First-principles data

1. Ge6HfNi6 (P6/mmm, #191): hybrid DFT (HSE06) incompressibility 168 GPa